Simulation summary

| Formula | Symmetry | Method | net magnetization [μB/atom] |
|---|---|---|---|
| cesium dicyanamide (CsC₂N₃) | P6̄2m | DFT-r2SCAN | 0.00 |
| RbIF6 | R-3 | DFT-PBE | 0.00 |